DFT results

Task: estimate the HSE06 result for Lu2BiOF7 [P1].
Answer: calculated minimum direct energy gap 6.44 eV, density 7.97 g/cc and E_hull (compound itself excluded from the hull) 50 meV/atom

Q: What does HSE06 give for Sr4HfTi3O12 [Cmmm]?
A: The calculated minimum direct energy gap is 3.51 eV, the density is 5.80 g/cc and the E_hull (compound itself excluded from the hull) is 23 meV/atom.

Q: What does HSE06 give for Hf2GeO6 [I4_1/a]?
A: The calculated minimum direct energy gap is 6.25 eV, the calculated Eg (with SOC) is 6.20 eV, the density is 9.12 g/cc and the E_hull (compound itself excluded from the hull) is 25 meV/atom.

Task: estimate the HSE06 result for KTl2Ag3S3 [P21/m].
Answer: calculated minimum direct energy gap 1.67 eV